Crystal	Symmetry	System	Theory	Remark	Result
Zr₂Ir₂CoNiAl₂	No. 115	Cu replacing Ni, 1 in every 4 substituted	GGA-PBEsol	doubtful	net μ_spin per cell 4.597 μ_B
BiNbO4	P-1	Fe substituting for Bi (7-fold site), 1 in 4	GGA-PBEsol	-	net μ_spin per cell 5 μ_B; maximum local spin moment 3.779 μ_B
K₂NaSbO₄	No. 82	neutral K-site vacancy (site 2 of 2), 32 atoms/cell	GGA-PBEsol	-	net μ_spin per cell 1 μ_B; maximum local spin moment 0.075 μ_B
Li₂MgIrO₄	No. 10	neutral Li-site vacancy (site 2 of 2), 32 atoms/cell	HSE	-	net μ_spin per cell 5 μ_B; maximum local spin moment 0.797 μ_B
LN-type ZnTiO₃	-	Si replacing Zn, 1 in every 8 substituted	GGA-PBEsol	doubtful: two programs disagree under PBEsol	net μ_spin per cell 2 μ_B; maximum local spin moment 0.328 μ_B
wurtzite GaN	No. 186	Re replacing Ga, 2.78% Re doping	GGA-PBEsol	doubtful	net μ_spin per cell 0.111 μ_B; maximum local spin moment 0.055 μ_B
MgCd₂HgS₄	No. 121	Ag replacing Mg, 1 in every 4 substituted	GGA-PBEsol	doubtful	net μ_spin per cell 0.327 μ_B; maximum local spin moment 0.059 μ_B
LaCrF₆	No. 225	Cl replacing F, 1 in every 24 substituted	MGGAC	-	net μ_spin per cell 12 μ_B; maximum local spin moment 2.856 μ_B
β-GaSe	P63/mmc	Pd substituting for Ga, 1 in 16	DFT-LDA	doubtful: the moment doesn't fit the electron count, so bands are partly filled on this k-mesh	net μ_spin per cell 0.530 μ_B; maximum local spin moment 0.183 μ_B
K₃V₅O₁₄	No. 157	Ti replacing vanadium (4-fold site), 1 in every 10 substituted	GGA-PBEsol	-	net μ_spin per cell 1 μ_B; maximum local spin moment 0.206 μ_B
CuBS₂	No. 122	Ni replacing Cu, 1 in every 8 substituted	r²SCAN+rVV10	-	net μ_spin per cell 1 μ_B; maximum local spin moment 0.770 μ_B
Li₃Tl₂Br₅	No. 12	neutral Br-site vacancy (site 3 of 3), 30 atoms/cell	r²SCAN+rVV10	-	net μ_spin per cell 1 μ_B; maximum local spin moment 0.099 μ_B